Ba3ZnTiWO9 [P63mc], at 300 K; DFT-r2SCAN; median mean free path (MFP) of heat-conducting phonons: 13 nm; median speed of heat-carrying phonons: 2.3 km/s; τ_median of heat-conducting phonons: 5.7 ps
AuRhO2 [P63/mmc, hexagonal], at 300 K; DFT-r2SCAN; median mean free path (MFP) of heat-conducting phonons: 130 nm; median speed of heat-carrying phonons: 2.9 km/s; τ_median of heat-conducting phonons: 33 ps
CuScS2 [Pnma, orthorhombic], at 300 K; DFT-r2SCAN; median mean free path (MFP) of heat-conducting phonons: 34 nm; median speed of heat-carrying phonons: 2.9 km/s; τ_median of heat-conducting phonons: 11 ps
Ni2FeSbO6 [R3, rhombohedral], at 600 K; r²SCAN+U; median mean free path (MFP) of heat-conducting phonons: 32 nm; median speed of heat-carrying phonons: 3.7 km/s; τ_median of heat-conducting phonons: 7.1 ps
andalusite (Al2SiO5), at 300 K; DFT-r2SCAN; median mean free path (MFP) of heat-conducting phonons: 47 nm; median speed of heat-carrying phonons: 5.0 km/s; τ_median of heat-conducting phonons: 8.3 ps
CaFe2(P2O7)2 [P-1], at 600 K; r²SCAN+U; median mean free path (MFP) of heat-conducting phonons: 2.8 nm; median speed of heat-carrying phonons: 3.2 km/s; τ_median of heat-conducting phonons: 0.91 ps
Na2Er2B2TeO10 [P21/c], at 600 K; DFT-r2SCAN; median mean free path (MFP) of heat-conducting phonons: 15 nm; median speed of heat-carrying phonons: 2.7 km/s; τ_median of heat-conducting phonons: 4.2 ps
SiS2 [P21/c, monoclinic], at 600 K; r²SCAN+rVV10; median mean free path (MFP) of heat-conducting phonons: 9.9 nm; median speed of heat-carrying phonons: 2.2 km/s; τ_median of heat-conducting phonons: 4.1 ps
ordered Hg0.2Cd0.8Te [R3m, rhombohedral], at 300 K; r²SCAN+rVV10; median mean free path (MFP) of heat-conducting phonons: 22 nm; median speed of heat-carrying phonons: 1.4 km/s; τ_median of heat-conducting phonons: 15 ps
Cu2BeSiSe4 [I-42m, tetragonal], at 300 K; DFT-r2SCAN; median mean free path (MFP) of heat-conducting phonons: 110 nm; median speed of heat-carrying phonons: 2.5 km/s; τ_median of heat-conducting phonons: 42 ps
Ba2Ru3O10 [C2/m, monoclinic], at 300 K; DFT-r2SCAN; median mean free path (MFP) of heat-conducting phonons: 10 nm; median speed of heat-carrying phonons: 2.3 km/s; τ_median of heat-conducting phonons: 4.6 ps
BaEr2NiO5 [Immm, orthorhombic], at 300 K; r²SCAN+U; median mean free path (MFP) of heat-conducting phonons: 11 nm; median speed of heat-carrying phonons: 2.7 km/s; τ_median of heat-conducting phonons: 4.5 ps
AgScV2O7 [C2], at 300 K; DFT-r2SCAN; median mean free path (MFP) of heat-conducting phonons: 1.8 nm; median speed of heat-carrying phonons: 2.0 km/s; τ_median of heat-conducting phonons: 0.94 ps
Y2CrO6 [C2/c, monoclinic], at 300 K; DFT-r2SCAN; median mean free path (MFP) of heat-conducting phonons: 3.9 nm; median speed of heat-carrying phonons: 2.8 km/s; τ_median of heat-conducting phonons: 1.4 ps
Ba6Te3Se2S [C2/m, monoclinic], at 600 K; r²SCAN+rVV10; median mean free path (MFP) of heat-conducting phonons: 17 nm; median speed of heat-carrying phonons: 1.6 km/s; τ_median of heat-conducting phonons: 9.1 ps
TlSmW2O8 [C2/c, monoclinic], at 600 K; DFT-r2SCAN; median mean free path (MFP) of heat-conducting phonons: 1.6 nm; median speed of heat-carrying phonons: 1.6 km/s; τ_median of heat-conducting phonons: 1.2 ps